First-principles data

According to DFT-r2SCAN, Cu3Si [Pmm2] has a PDOS(EF) of copper 3d orbitals per eV per atom of Cu of 0.088 and a PDOS(EF) of silicon 3p orbitals per eV per atom of Si of 0.28.
According to DFT-r2SCAN, Fe2MoTa3 [P4/mmm] has a bulk modulus K of 219 GPa.
According to r2SCAN+rVV10, Br2GeSc2 [R-3m] has an E above hull of 0.0 meV per atom, a cohesive energy Ec of 4.62 eV/atom and a mass per unit volume of 4.36 g/cc.
At the DFT-r2SCAN level, As2AuCa2 [C2/m] shows a plasma frequency of 1.34 eV, a square root of the mean-square Fermi velocity of 6.00 ×10⁵ m/s, a bulk resistivity × electron mean free path of 171 ×10⁻¹⁶ Ω m², a lowest plasma frequency ωp of 0.53 eV, a highest plasma frequency ωp in any direction of 1.75 eV and a ρ0λ along the best axis of 101 ×10⁻¹⁶ Ω m².
According to DFT-r2SCAN, Al2MoTi2 [C2/m] has a Mo quadrupolar coupling constant CQ (absolute value) of 4.13 MHz, a highest Mo NQR frequency of 1.16 MHz, a principal EFG component Vzz at the Al site of -1.85 ×10²¹ V/m², a η of the EFG at Al of 0.72, an Al quadrupolar coupling constant CQ (absolute value) of 6.54 MHz and a highest Al NQR frequency of 1.81 MHz.
At the r2SCAN+U shifted to the HSE06 gap level, FeAm3O6 [Cmc21] shows a RI at 589 nm (along a) of 3.04, a nb(589 nm) of 2.89 and a refractive index along the c axis at 589 nm of 3.09.
According to r2SCAN+U+rVV10, CrH18I7N6 [C2/m] has a magnetization of 0.070 T.
At the r2SCAN+rVV10 level, La2YSb3 [P-3m1] shows a plasma frequency of 1.40 eV, a square root of the mean-square Fermi velocity of 5.12 ×10⁵ m/s, a bulk resistivity × electron mean free path of 131 ×10⁻¹⁶ Ω m², a lowest plasma frequency ωp of 1.38 eV, a highest plasma frequency ωp in any direction of 1.41 eV and a ρ0λ along the best axis of 130 ×10⁻¹⁶ Ω m².